Q: What does r2SCAN+SOC give for a neutral Zr-on-Ag antisite in ZrAgCu [P-6m2] (36-atom cell, from the pure elements) (remark: doubtful: it includes the strain energy of another functional's geometry)?
A: The defect formation energy is 1.2 eV.

Q: What does PBEsol give for a neutral H interstitial defect in LaNiCu11 intermetallic [P-1] (pure-element reservoirs, 26-atom supercell)?
A: The defect formation energy is -0.1 eV.

Q: What does LDA give for a neutral Si vacancy (site 1 of 2) in Fe2AlSi [Pm-3m] (32-atom cell, from the pure elements) (remark: doubtful: it includes the strain energy of another functional's geometry)?
A: The defect formation energy is 3.7 eV.

Task: estimate the r2SCAN result for a neutral Ir-on-Sc antisite in Sc2IrCrO8 [Cmmm] (24-atom cell, from the pure elements).
Answer: defect formation energy 6.2 eV

Task: estimate the PET-OMat-S (machine-learned potential) result for a neutral Au-on-Sc antisite defect in ScPdAuAg intermetallic [I-4m2] (pure-element reservoirs, 32-atom supercell).
Answer: defect formation energy 1.8 eV

Task: estimate the HSE06 result for a neutral O interstitial in Ac3O4I [P4/mmm] (pure-element reservoirs, 32-atom supercell) (remark: doubtful: it includes the strain energy of another functional's geometry).
Answer: defect formation energy 0.6 eV

Q: What does r2SCAN give for a neutral missing Se atom (site 1 of 5) in MgZn5SSe5 [Cm] (pure-element reservoirs, 36-atom supercell)?
A: The defect formation energy is 4.0 eV.

Q: What does GAM give for a neutral missing Hf atom in Mg2Hf2Ti intermetallic [I4/mmm] (pure-element reservoirs, 25-atom supercell) (remark: doubtful: it includes the strain energy of another functional's geometry)?
A: The defect formation energy is 3.1 eV.

Task: estimate the r2SCAN result for a neutral Ir-on-Ni antisite defect in W2Ir9Ni intermetallic [P4/mmm] (pure-element reservoirs, 48-atom supercell).
Answer: defect formation energy 0.2 eV

Q: What does MS0 give for a neutral missing Au atom in silver gold vanadium sulfide (Ag2AuVS4) [I-42m] (pure-element reservoirs, 32-atom supercell) (remark: doubtful: it includes the strain energy of another functional's geometry)?
A: The defect formation energy is -0.2 eV.

Q: What does r2SCAN give for a neutral Mo vacancy (site 3 of 3) in Hf2TiMo3N6 [P1] (36-atom cell, from the pure elements)?
A: The defect formation energy is 0.7 eV.

Task: estimate the r2SCAN result for a neutral missing Pt atom (site 1 of 3) in iridium platinum germanide (IrPt3Ge4) [Pm] (pure-element reservoirs, 32-atom supercell).
Answer: defect formation energy 1.3 eV

Q: What does MACE-MPA-0 (machine-learned potential) give for a neutral missing Sr atom (18-fold site) in Sr5Ga9 intermetallic [C2/m] (Sr-rich limit, 42-atom supercell)?
A: The defect formation energy is 1.0 eV.

Q: What does TM give for a neutral Ir vacancy in NaCaIrH6 [F-43m] (72-atom cell, from the pure elements) (remark: doubtful: it includes the strain energy of another functional's geometry)?
A: The defect formation energy is 8.6 eV.

Task: estimate the HSE06 result for a neutral Sc-on-Al antisite defect in Sc3RuAl2 intermetallic [P4/mmm] (pure-element reservoirs, 24-atom supercell) (remark: doubtful: it includes the strain energy of another functional's geometry).
Answer: defect formation energy 1.7 eV

Q: What does SCAN+rVV10 give for a neutral missing S atom (site 3 of 3) in TiSn3S7Se [R3m] (pure-element reservoirs, 24-atom supercell) (remark: doubtful: it includes the strain energy of another functional's geometry)?
A: The defect formation energy is 1.5 eV.